First-principles data

Task: estimate the MVS result for FeAlAgCuS$_{4}$ (I$\bar{4}$) (superlattice, 1/1 stacking) (remark: not the ground state).
Answer: largest local spin magnetic moment μ$_{spin}$ 3.711 μB

Task: estimate the DFT (PBEsol) result for PbFCl-type NdSF.
Answer: largest local spin magnetic moment μ$_{spin}$ 2.873 μB

Task: estimate the HSE06 hybrid DFT result for GdCsS$_{2}$ (R$\bar{3}$m).
Answer: largest local spin magnetic moment μ$_{spin}$ 7.015 μB

Task: estimate the DFT (PBEsol) result for EuFCl (P4/nmm).
Answer: largest local spin magnetic moment μ$_{spin}$ 6.672 μB

Task: estimate the HSE06 hybrid DFT result for WTiSi$_{2}$O$_{8}$ (Pmm2) (superlattice, 2/2 stacking).
Answer: largest local spin magnetic moment μ$_{spin}$ 0.924 μB

Q: What does r²SCAN0 give for Mo$_{2}$MnMgO$_{8}$ (P$\bar{1}$) (superlattice, 2/2 stacking) (remark: not the ground state)?
A: The largest local spin magnetic moment μ$_{spin}$ is 4.536 μB.

Task: estimate the MGGAC result for PrLaS$_{2}$Cl$_{2}$ (P4mm) (superlattice, 1/1 stacking).
Answer: largest local spin magnetic moment μ$_{spin}$ 1.880 μB

Q: What does HSE12s give for GdCsSeS (P2/c) (superlattice, 2/2 stacking)?
A: The largest local spin magnetic moment μ$_{spin}$ is 7.039 μB.

Q: What does HISS give for Fe3CuBi4Te4 (Pm) (remark: not the ground state)?
A: The largest local spin magnetic moment μ$_{spin}$ is 3.382 μB.

Task: estimate the DFT (PBEsol) result for InPdNiCoSb (Pmc2$_{1}$) (superlattice, 2/2 stacking) (remark: doubtful).
Answer: largest local spin magnetic moment μ$_{spin}$ 0.282 μB

Task: estimate the DFT (PBEsol) result for MoBO4 (I-4).
Answer: largest local spin magnetic moment μ$_{spin}$ 0.438 μB

Q: What does DFT (PBEsol) give for Ga$_{2}$CoMgSr (P4/mmm) (remark: doubtful)?
A: The largest local spin magnetic moment μ$_{spin}$ is 0.132 μB.